Task: estimate the binary-encounter-Bethe (BEB) theory on G0W0 levels//ωB97X-D3(BJ) result for gaseous AlH3(NH3) (name: amminetrihydridoaluminium) (remark: not checked against measurements).
Answer: σ_ion (total, electron impact, 100 eV) 7.31 Å², σ_ion (total, electron impact, 200 eV) 5.48 Å², σ_ion (total, electron impact, 500 eV) 3.08 Å² and σ_ion (total, electron impact, 1000 eV) 1.84 Å²

Task: estimate the binary-encounter-Bethe (BEB) theory on G0W0 levels//ωB97X-D3(BJ) result for gaseous SnH2(OMe)2 (name: dihydridodimethoxotin) (remark: not checked against measurements).
Answer: σ_ion (total, electron impact, 100 eV) 13.9 Å², σ_ion (total, electron impact, 200 eV) 11.2 Å², σ_ion (total, electron impact, 500 eV) 6.60 Å² and σ_ion (total, electron impact, 1000 eV) 4.01 Å²

Q: What does binary-encounter-Bethe (BEB) theory on G0W0 levels//ωB97X-D3(BJ) give for gaseous InF3(SMe2) (name: (dimethyl sulfide)trifluoroindium) (remark: not checked against measurements)?
A: The σ_ion (total, electron impact, 100 eV) is 16.5 Å², the σ_ion (total, electron impact, 200 eV) is 14.2 Å², the σ_ion (total, electron impact, 500 eV) is 8.96 Å² and the σ_ion (total, electron impact, 1000 eV) is 5.61 Å².

Task: estimate the binary-encounter-Bethe (BEB) theory on G0W0 levels//ωB97X-D3(BJ) result for gaseous [InH3]2 (name: indium trihydride dimer) (remark: not checked against measurements).
Answer: σ_ion (total, electron impact, 100 eV) 10.8 Å², σ_ion (total, electron impact, 200 eV) 8.84 Å², σ_ion (total, electron impact, 500 eV) 5.47 Å² and σ_ion (total, electron impact, 1000 eV) 3.41 Å²

Task: estimate the binary-encounter-Bethe (BEB) theory on G0W0 levels//ωB97X-D3(BJ) result for gaseous GaH2(OiPr) (name: dihydrido(isopropoxo)gallium) (remark: not checked against measurements).
Answer: σ_ion (total, electron impact, 100 eV) 14.1 Å², σ_ion (total, electron impact, 200 eV) 11.5 Å², σ_ion (total, electron impact, 500 eV) 7.05 Å² and σ_ion (total, electron impact, 1000 eV) 4.39 Å²

Q: What does binary-encounter-Bethe (BEB) theory on G0W0 levels//ωB97X-D3(BJ) give for gaseous BMe2(hfac) (name: (hexafluoroacetylacetonato)dimethylborane) (remark: not checked against measurements)?
A: The σ_ion (total, electron impact, 100 eV) is 25.4 Å², the σ_ion (total, electron impact, 200 eV) is 22.1 Å², the σ_ion (total, electron impact, 500 eV) is 14.0 Å² and the σ_ion (total, electron impact, 1000 eV) is 8.74 Å².

Q: What does binary-encounter-Bethe (BEB) theory on G0W0 levels//ωB97X-D3(BJ) give for gaseous HfCl3(NH2) (name: amidotrichlorohafnium) (remark: not checked against measurements)?
A: The σ_ion (total, electron impact, 100 eV) is 16.3 Å², the σ_ion (total, electron impact, 200 eV) is 12.7 Å², the σ_ion (total, electron impact, 500 eV) is 7.34 Å² and the σ_ion (total, electron impact, 1000 eV) is 4.42 Å².

Q: What does binary-encounter-Bethe (BEB) theory on G0W0 levels//ωB97X-D3(BJ) give for gaseous SO (name: sulfur monoxide) (remark: not checked against measurements)?
A: The σ_ion (total, electron impact, 100 eV) is 4.61 Å², the σ_ion (total, electron impact, 200 eV) is 3.77 Å², the σ_ion (total, electron impact, 500 eV) is 2.26 Å² and the σ_ion (total, electron impact, 1000 eV) is 1.38 Å².

Q: What does binary-encounter-Bethe (BEB) theory on G0W0 levels//ωB97X-D3(BJ) give for gaseous [MgBr2]2 (name: magnesium dibromide dimer) (remark: not checked against measurements)?
A: The σ_ion (total, electron impact, 100 eV) is 19.4 Å², the σ_ion (total, electron impact, 200 eV) is 14.2 Å², the σ_ion (total, electron impact, 500 eV) is 7.85 Å² and the σ_ion (total, electron impact, 1000 eV) is 4.63 Å².

Task: estimate the binary-encounter-Bethe (BEB) theory on Hartree-Fock orbitals with an ωB97M-V threshold result for gaseous La(NCO)3 (name: tris(isocyanato)lanthanum) (remark: not checked against measurements).
Answer: σ_ion (total, electron impact, 100 eV) 16.6 Å², σ_ion (total, electron impact, 200 eV) 14.1 Å², σ_ion (total, electron impact, 500 eV) 8.68 Å² and σ_ion (total, electron impact, 1000 eV) 5.37 Å²

Task: estimate the binary-encounter-Bethe (BEB) theory on G0W0 levels//ωB97X-D3(BJ) result for gaseous GeF4(NMe3) (name: tetrafluoro(trimethylamine)germanium) (remark: not checked against measurements).
Answer: σ_ion (total, electron impact, 100 eV) 17.5 Å², σ_ion (total, electron impact, 200 eV) 15.1 Å², σ_ion (total, electron impact, 500 eV) 9.45 Å² and σ_ion (total, electron impact, 1000 eV) 5.89 Å²